Calculated properties

| formula | system | theory | remark | reaction enthalpy at 298 K [eV] |
|---|---|---|---|---|
| reaction Mo(N(CH3)2)4(g) + 4 HI(g) → Mo(s) + 2 CH3NCH2(g) + 4 CH3I(g) + 2 NH3(g) | - | ωB97M-V with measured sublimation enthalpies | this method missed its lab check | -1.25 |
| reaction Ru(dmbd)(CO)3(g) + 6 (CH3)2NNH2(g) → Ru(s) + 6 CH3NCH2(g) + 6 HCN(g) + 3 CO(g) + 11 H2(g) | dmbd: 2,3-dimethylbutadiene | ωB97M(2) with measured sublimation enthalpies | the same calculation in ωB97M-V missed its lab check | 10.55 |
| reaction Rh(CH2CHCH2)3(g) + 6 chd(g) → Rh(s) + 6 C6H6(g) + 3 CH3CHCH2(g) + 9/2 H2(g) | chd: 1,3-cyclohexadiene | CCSD(T) with measured sublimation enthalpies | - | -3.28 |